First-principles data

Calculations on BaPdGa intermetallic in #129 with vdW-DF-C09 yield a calculated E_g of 0.0 eV. With r²SCAN, we obtain for Zn₆S₃Te₂Se in #5 an ε(0) of 10. With HSE06+BSE, we obtain for cubic perovskite MgRbCl₃ an exciton binding energy (lowest direct state) of 0.618 eV, an E_opt (first bright exciton) of 5.396 eV and a refractive index at 589 nm including excitonic effects of 1.813. Calculations on SrLiSF in #129 with BEEF-vdW yield a hole effective mass (harmonic mean over directions) of 1.064 m0, a modulus of rigidity (Hill average) of 29.94 GPa, a VRH Young's modulus of 74.37 GPa, a C11 of 106.1 GPa and a C12 of 14.56 GPa. Calculations on barium oxide (BaO₃) in #41 (pressure: 7.5 GPa) with HSE06 yield a calculated E_g of 4.9 eV. With rev-vdW-DF2, we obtain for ZrSn3TeSe7 in Pm an electronic DOS in a window of about ±0.4 eV centered on the Fermi energy of 0.410 states/eV per atom. With PET-OMAD-S+D3(BJ) (machine-learned potential), we obtain for Na3InI2Cl4 in P-1 (+2% biaxial strain in the (001) plane) a total energy per atom referenced to zero strain of 1.975 meV per atom and an average in-plane stress (σ_xx + σ_yy)/2 (tensile > 0) of 0.603 GPa. Calculations on SnGeSeTe in #11 ([010] axis strained by +2%, remaining dimensions unchanged) with rVV10 yield a total energy per atom referenced to zero strain of 2.205 meV per atom and a tension-positive uniaxial stress of 1.155 GPa.